Calculated properties

orthorhombic ScGe2 (scandium digermanide) in #63, (001) plane strained biaxially by -0.8% / rev-vdW-DF2 / density of states within about 0.2 eV of the Fermi energy: 0.397 states/eV per atom
monoclinic Ag2PtSn4 in #12 / DFT-r2SCAN / average nearest-neighbor distance at the 8-coordinate Pt site: 2.795 Å
BaAu2 in Imma, on the lattice of BaHg2 / WC / density of states within about 0.4 eV of the Fermi energy: 0.340 states/eV per atom
Ta3NbW2Cu2 in Pmm2 / r2SCAN+rVV10 / formation energy from the elements: 0.05 eV atom⁻¹